Computed values

Sm₄Mg₃Co₂ (P2/m) was studied in r2SCAN, where its volume equals 25.1 Å^3/atom.

YCdZn (P6̄2m) was studied in r2SCAN, where its Y 4d PDOS per atom integrated over occupied states equals 2.6, its occupied Y 4d band center relative to the Fermi level equals -1.65 eV, its Cd 4d PDOS per atom integrated over occupied states equals 9.9, its occupied Cd 4d band center relative to the Fermi level equals -9.01 eV, its Zn 3d PDOS per atom integrated over occupied states equals 9.9 and its occupied Zn 3d band center relative to the Fermi level equals -7.26 eV.